* reduced-density amorphous InGaZnO$_{4}$ (ρ = 5.53 g cm⁻³), Ga atom (bonded to 4 O at 1.83 to 1.90 Å), pristine, quenched model 8: LAK on r²SCAN geometries (remark: such values missed their lab check; a learned potential made the glass) C_Q (e²qQ/h) of ⁷¹Ga -23.5 MHz